When the reaction Si-H* + Ga(NMe2)3 → Si-Ga(NMe2)2* + HNMe2 (ligand exchange on a hydrogen-ended surface) on H-terminated Si(100)-(2×1) with one H per dimer atom (1.18 nm² supercell) is calculated with r2SCAN+rVV10 (remark: its k-points omit Γ, so the gap may be too wide), the E_LUMO of the reacted slab vs. vacuum (any gas-phase product removed) is -3.31 eV.

When the reaction O-NbF4* + H2O → O-NbF3(OH)* + HF (co-reactant's ligand exchange; following O-H* + NbF5 → O-NbF4* + HF; the grafted Nb is bonded to one O and one OH of the surface) on α-cristobalite SiO2(101) slab with 4.9 single Si–OH groups per square nanometer of surface (1.63 nm² supercell) is calculated with HSE06-D3(BJ)//r2SCAN+rVV10, the E_LUMO of the reacted slab vs. vacuum (any gas-phase product removed) is -3.66 eV.

When the reaction N-H* + Ti(NMe2)4 → N-Ti(NMe2)3* + HNMe2 (first ligand exchange) on GaN(10-10) surface with one NH2 bonded to each topmost Ga atom and one H to each topmost N atom (0.99 nm² supercell) is calculated with HSE06-D3(BJ)//r2SCAN+rVV10, the E_LUMO of the reacted slab vs. vacuum (any gas-phase product removed) is -1.97 eV.

We ran HSE06-D3(BJ)//r2SCAN+rVV10 on the reaction AsH2C(CH3)3(g) + Cl* → AsHC(CH3)3* + HCl(g) (exchange with a surface group; the molecule's H atom bonds to the surface group's Cl atom, and the rest of the molecule stays on the surface) at a surface Ga atom on mixed-dimer GaP(001)-(2×4) surface, otherwise clean (H* on a neighboring P, 2.36 nm² periodic cell) (remark: its k-points omit Γ, so the gap may be too wide) and found that its E_LUMO of the reacted slab vs. vacuum (any gas-phase product removed) is -3.13 eV.

When the etch step (*N)2(*NH)SiH + HF(g) + HF(g) → (*N)2(*NH)SiF + HF(g) + H2(g) (HF replacing H, with a second HF as the proton's relay) on β-Si3N4(0001) with surface Si-H and NH densities of 6.0 and 6.0 nm⁻² (1.50 nm² surface cell) is calculated with HSE06-D3(BJ)//r2SCAN+rVV10, the E_LUMO − E_vac of the slab (after the step, any gaseous product desorbed) is -0.93 eV.

When the reaction O-H* + O-Ti(OH)3* → (O)2Ti(OH)2* + H2O (condensation; following O-H* + TiCl4 → O-TiCl3* + HCl and then O-TiCl3* + H2O → O-TiCl2(OH)* + HCl and then O-TiCl2(OH)* + H2O → O-TiCl(OH)2* + HCl and then O-TiCl(OH)2* + H2O → O-Ti(OH)3* + HCl; the grafted Ti is bonded to one O and two OH of the surface) on α-Al2O3(0001) hydroxylated to 15.3 bridging OH/nm² (1.37 nm² supercell) is calculated with HSE06-D3(BJ)//r2SCAN+rVV10, the E_LUMO of the reacted slab vs. vacuum (any gas-phase product removed) is -1.19 eV.

We ran r2SCAN+rVV10 on the etch step (*Ge)GeF3 + HF(g) → *GeH + GeF4(g) (HF breaking the last Ge-Ge back bond) on H-terminated Ge(111) (one H per surface Ge atom) (1.25 nm² surface cell) (remark: its k-points omit Γ, so the gap may be too wide) and found that its E_LUMO − E_vac of the slab (after the step, any gaseous product desorbed) is -3.20 eV.